Computed values

Task: estimate the optB88-vdW//rev-vdW-DF2 result for the reaction (CH3)3CNH2* → CH3C(CH2)(CH3)NH2* + H* on Mo(110) precovered with 5.3 I per nm² (1.12 nm² cell) (remark: the same calculation in rev-vdW-DF2 missed its lab check on clean surfaces' barriers).
Answer: activation energy from the adsorbed reactant 1.06 eV and change in transition-state energy from the clean surface, with both energies relative to the gas 0.95 eV